Simulation summary

SiH3CH3* → SiH2CH3* + H* over Si-terminated NbSi2(10-12) in the presence of 3.9 N(CH3)2 per nm², 1.53 nm² cell / harmonic transition-state theory on rev-vdW-DF2 (remark: this method missed its lab check on clean surfaces' barriers; the surface itself rearranges; the layer rearranges into a higher form than its reference, and a lower one may exist) / log10(k_rev/s⁻¹) at 300 °C, per site at unit coverages 5.2
decomposition SiH3CH3* → CH3* + SiH3* at 0.6 iPr-dad nm⁻² precoverage on Co/Si-terminated CoSi(100), 1.56 nm² cell, iPr-dad: 1,4-diisopropyl-1,4-diazabutadiene / harmonic transition-state theory on RPBE//rev-vdW-DF2 (remark: the barrier may be too high, as the path starts above the reactants' lowest state) / log10(k_rev/s⁻¹) at 300 °C, per site at unit coverages 2.7 / log10 of the reactive sticking coefficient at 300 °C, neglecting site blocking by the layer -10.9
amorphous Ga2O3 with one O atom replaced by F, at an O site originally bonded to Ga at 1.84 Å, Ga at 1.84 Å, Ga at 1.91 Å, Fermi level at the conduction band minimum, against ½F2 and ½O2 / HSE06 (relaxed in HSE06) (remark: a learned potential made the glass; not checked against measurements; one site in one model; may include the glass's own relaxation; includes a lasting rearrangement of the glass) / defect formation energy, q = +1 0.51 eV
formation of Nb(CH3O)4(HCHO) and OH from Nb(CH3O)5 and a free O atom via gas-phase abstraction / ωB97M-V//ωB97X-D3(BJ) (remark: this method missed its lab check on activation energies) / transition-state enthalpy relative to the separated reactants at 298 K for the triplet pathway -30.6 kJ mol⁻¹
AsGa, Si–Te defect pair (Si(As)–Te(As)), charge 0, Cs symmetry, local vibrational mode: the highest of 3 / PBEsol at r2SCAN's lattice / ω_harm (64-site cell, 1 k-point) 398 cm⁻¹
amorphous InGaZnO_x (In/Ga/Zn molar ratio 4/1/1), O atom (bonded to 1 In, 1 Ga and 1 Zn; 3.70 Å from the defect) at an O vacancy (charge 0; the missing O was bonded to 2 In, 1 Ga and 1 Zn; nearest metals Zn at 1.7 Å, Ga at 1.7 Å, In at 2.4 Å, In at 2.4 Å and Ga at 3.3 Å) / DFT (r2SCAN) (remark: such values missed their lab check; a learned potential made the glass) / nuclear quadrupole coupling constant C_Q of ¹⁷O 5.42 MHz / asymmetry parameter η of the electric field gradient tensor 0.65
a free-standing (-111) film of 6 cation layers cut from monoclinic (P21/c) Hf0.5Zr0.5O2, Hf and Zr in alternate planes, with 2 H2O taken up on each face, doped with 1 Sr for Hf and 1 O vacancy per 44 Å² cell, dopants in the outermost cation layer at the face with the higher vacuum level before doping / one-shot HSE06 on r2SCAN+rVV10 orbitals and geometries (remark: not checked against measurements) / solution energy E_sol referenced to NaCl-type SrO and monoclinic HfO2 -0.513 eV per Sr
interstitial H in amorphous Sn-Zn oxide (Sn:Zn = 1:2), 154-atom sample no. 1 / hybrid DFT (HSE06) (remark: a learned potential made the glass; not checked against measurements; the RPA puts such levels lower in energy) / (+1/-1) CTL below the CBM (minimum-energy site for each charge, hydridic H only at -1) -0.79 eV / thermodynamic (+1/-1) level measured downwards from the conduction band minimum, with the site optimized separately for each charge state -0.46 eV
O atom replacing the N of an N dangling bond backed by two Si, near the Si3N4 interface on polar GaN faces, 2.5 Å into the amorphous Si3N4 from interface 2, the N face, (000-1), of GaN against Si3N4 / DFT (r2SCAN) (remark: one site in one model; its depth differs with its charge; not checked against measurements) / passivation energy with atoms taken from or released to O2 and N2 molecules, E_F at mid-gap of GaN (negative exothermic) -4.14 eV
product complex of the gas-phase protolysis Ni(CH2CHCH2)Cp + CH3CH2OH → Ni(CH3CH2O)Cp + CH3CHCH2, singlet / ωB97X-D3(BJ) / hydrogen–carbon distance for the bond that the reaction forms 1.10 Å / MBO of the H–C bond that forms in the reaction 0.96
product complex of the gas-phase ligand exchange Cu(acac)2 + AlI3 → Cu(acac)I + Al(acac)I2, doublet; acac: acetylacetonate / PW6B95-D3(BJ)//ωB97X-D3(BJ) (remark: not checked against measurements) / ΔH(298 K) relative to separated reactants -190.5 kJ mol⁻¹
freestanding HfO2 membrane with (001) faces and 6 cation layers, derived from the monoclinic P21/c polymorph, 2×1 cell, bare, doped with 1 Ta for Hf and 1 N for O per 53 Å² cell, dopants in the outermost cation layer / r2SCAN+rVV10 (remark: not checked against measurements) / mean effective coordination number (ECoN) of Ta 5.1 / average length of the bonds formed by tantalum 1.985 Å / average net Bader charge per Ta atom 2.82 e / mean N–cation coordination number 4 / average length of the bonds formed by nitrogen 2.170 Å / average net Bader charge per N atom -1.67 e